Simulation summary

[r2SCAN+rVV10] amorphous GeSe, reaction Ge-Se + HF → Ge-F + H-Se of one molecule with one Ge-Se bond, at one 2.55 Å bond picked for a low transition state, with the attacked Ge bonded to 2 Se, and the leaving Se to 2 Ge at an angle of 107° to the bond, with the molecule beside it, before it reacts (remark: a learned potential made the glass): QTAIM charge of the attacked Ge center = 0.73 e, Bader charge of the leaving selenium = -0.61 e, net Bader charge on the reacting molecule's F = -0.81 e, AIM charge on the hydrogen atom being transferred = 0.67 e